Simulation summary

Compound & System & Functional & Remark & Result \\
\hline
surface V_Si on LaSi2(101) (ThSi2 prototype, Si termination) & bulk-terminated surface & DFT (r2SCAN) & this method missed its lab check on pure metals' adatoms; its lowest form is 2 × Si vacancy plus Si adatom; a lower path may exist; a lower form of the defect may exist; may not be converged with the cell's size; uses lower magnetic states in which it wasn't relaxed; another, rearranged cut of this plane is lower; this ideal face wouldn't be stable in equilibrium & migration energy E_m for motion across [010] 2.13 eV; energy of the saddle point for diffusion perpendicular to [010] with respect to the unreconstructed defect 2.11 eV \\
zinc-blende GeSi & Mn-on-Si substitution (Mn_Si) & DD-RSH-CAM & may be too deep; unreliable, as a larger cell changes the relaxation energy greatly; this method missed its lab check on levels & E_rel (e⁻ capture at q = 0) 0.11 eV \\
W(110) with 0.9 I per nm² on its terrace & etch step *W + *I → WI(g) (the W is an adatom, and takes I from the terrace), 1.13 nm² cell & transition-state theory on rev-vdW-DF2//r2SCAN+rVV10 & not checked against measurements; a higher saddle may lie on the way; the products lie above the transition state; the saddle may be that of another motion & log10 k for crossing the barrier at 25 °C (k in s⁻¹) 1.1; log10 k for crossing the barrier at 250 °C (k in s⁻¹) 6.0; log10 k for crossing the barrier at 600 °C (k in s⁻¹) 8.6 \\
C in place of one Al atom 5.7 Å below the Al-terminated NiAl(100) surface & C relaxes off the site & rev-vdW-DF2 & a host atom moved far off its site; metastable, as a structure with a displaced host atom lies lower & height of the carbon atom over the uppermost atoms of the pristine surface -6.59 Å; off-centre displacement of the carbon atom 0.86 Å; C–Ni NN distance 1.82 Å; C–Al NN distance 2.02 Å; QTAIM charge of C -1.05 e; maximum host-atom displacement 1.37 Å \\